First-principles data

Ga-doped monoclinic Hf0.5Zr0.5O2 (P21/c) with Ga on 12.5% of cation sites and charge-compensating vacancies on 3.12% of O sites, σ = 0, single SQS configuration, Hf14Zr14Ga4O62; r2SCAN+rVV10; monoclinic angle: 99.1 degrees; volume per cation site: 34.26 Å³
Ce-doped m-ZrO2 (P21/c), 6.25 cat% Ce, in-plane cell vectors of the polar phase's (001) plane scaled by 0% biaxial strain, own orientation of lowest energy, one special quasi-random Zr30Ce2O64 cell; r2SCAN+rVV10; monoclinic angle: 98.4 degrees; volume per cation site: 35.25 Å³; mean in-plane stress (positive if tensile): -0.9 GPa
Ti-doped m-ZrO2 (P21/c), 12.5 cat% Ti, in-plane cell vectors of the polar phase's (001) plane scaled by +2% biaxial strain, own orientation of lowest energy, one special quasi-random Zr28Ti4O64 cell; r2SCAN+rVV10; monoclinic angle: 99.5 degrees; volume per cation site: 34.59 Å³; mean in-plane stress (positive if tensile): 0.3 GPa
monoclinic (P21/c) HfO2 with Y on 6.25% of the cation sites, Ce on 3.12% of the cation sites and compensating vacancies on 1.56% of the O sites, stress-free, one quasi-random Hf29Y2CeO63 cell; r2SCAN+rVV10; monoclinic angle: 98.8 degrees; volume per cation site: 34.76 Å³